- the aqueous cleavage of the Si-O bond of SiH2(GeH3)-OH (a cluster model of SiGe) by HF, 3 further explicit waters, etchant at 1 mol/L, associative path: r2SCAN-D4/SMD//B3LYP-D4 (remark: this method missed its lab check; in ωB97M-V/SMD it lies below a neighboring minimum, so is no barrier from that side) Gibbs energy of the first transition state relative to the separated reactants (Si-F forms and 2 H transfers, 25 °C) 47.1 kJ/mol, Gibbs energy of the second transition state relative to the separated reactants (2 H transfers, 25 °C) 42.1 kJ/mol
- Al2O3 on GaN(0001), N vacancy (charge +3; 0.9 Å into the GaN from the interface at the N face (000-1) of GaN; nearest its centre are Ga at 2.4 Å, Ga at 2.4 Å and Ga at 2.5 Å) in a stack: PBEsol on HSE06 geometries (remark: atoms' shifts narrowly missed their lab check; one small model of the interface; the glass has partly ordered) initial-state Ga 2p binding-energy shift caused by the defect (mean over 2 atoms 2.4 Å from the defect's centre) 2.01 eV, initial-state Ga 2p binding-energy shift caused by the defect (one atom 2.5 Å from the defect's centre) 2.00 eV, initial-state Al 2p binding-energy shift caused by the defect (one atom 2.5 Å from the defect's centre) 1.03 eV, initial-state O 1s binding-energy shift caused by the defect (one atom 2.5 Å from the defect's centre) 1.58 eV, initial-state O 1s binding-energy shift caused by the defect (one atom 2.6 Å from the defect's centre) 1.16 eV, initial-state O 1s binding-energy shift caused by the defect (one atom 2.8 Å from the defect's centre) 1.41 eV
- baddeleyite-type HfO$_{2}$, Cr$_\text{Hf}$ defect, 1 × 10^20 defects per cm^3, each with charge -1 and 3 unpaired electrons, no phonon scattering by free carriers: r2SCAN + T-matrix and Boltzmann transport (remark: this method missed its lab check on dopants that give free carriers; leaves out scattering by the defect's spin or reorientation; the host's anharmonic force constants fit less well than usual) mean phonon-defect scattering rate from the mass change alone (1.5 THz) 0.53 ns⁻¹, mean phonon-defect scattering rate from the mass change alone (2 THz) 1.7 ns⁻¹, mean phonon-defect scattering rate from the mass change alone (3 THz) 10 ns⁻¹, mean phonon-defect scattering rate from the mass change alone (4 THz) 34 ns⁻¹, mean phonon-defect scattering rate from the mass change alone (6 THz) 48 ns⁻¹, mean phonon-defect scattering rate from the mass change alone (8 THz) 29 ns⁻¹
- hydroxyl-terminated alpha-Al$_{2}$O$_{3}$(0001) with 5.1 terminal and 5.1 bridging OH groups per square nanometer, surface O atom (bonded to 2 H and Al; donating an H bond to O; 0.2 Å below the adsorbate-free surface's top heavy atom) beside intact adsorbed HfCl4, adsorption density 0.73 nm⁻²: r2SCAN on r2SCAN+rVV10 geometries (remark: a bond of the surface opens) Bader charge of O (ground state) -1.43 e, Bader charge of O (with the core hole, counting its charge) -0.90 e